DFT results

[r2SCAN meta-GGA] MgRe₂N₄ in #60: shear modulus = 107 GPa, Young's modulus = 273 GPa
[r2SCAN meta-GGA] RbBe2(BO3)F2 in R32: shear modulus = 39 GPa, Young's modulus = 96 GPa
[r2SCAN meta-GGA] Ti₇Ir₆Pt₃N₃ in #221: shear modulus = 137 GPa, Young's modulus = 353 GPa
[r2SCAN+rVV10] Sr₂SnTe₄ in #40: shear modulus = 13 GPa, Young's modulus = 32 GPa
[r2SCAN meta-GGA] HfV₁₅B₁₆ in #25: shear modulus = 239 GPa, Young's modulus = 557 GPa
[r2SCAN meta-GGA] KNa₁₁Rh₆F₃₆ in #143: shear modulus = 19 GPa, Young's modulus = 47 GPa
[r2SCAN meta-GGA] BaF₂ in #129: shear modulus = 23 GPa, Young's modulus = 62 GPa [measured: BaF2 (Fm-3m): shear modulus = 25.5 GPa (298 K, Hill average of single-crystal elastic constants, ultrasonic), Young's modulus = 65.3 GPa (single crystal, in the (111) plane, from single-crystal elastic compliances)]
[r2SCAN meta-GGA] Si₉O₄N₆ in #8: shear modulus = 87 GPa, Young's modulus = 213 GPa
[r2SCAN meta-GGA] Ta₂WAu in #129: shear modulus = 72 GPa, Young's modulus = 195 GPa
[r2SCAN meta-GGA] ThMgAu₂Al in #129: shear modulus = 24 GPa, Young's modulus = 65 GPa
[r2SCAN meta-GGA] Ga3AlO6 in P-1: shear modulus = 88 GPa, Young's modulus = 228 GPa
[r2SCAN meta-GGA] Ba₃MgSi₂O₈ in #164: shear modulus = 55 GPa, Young's modulus = 141 GPa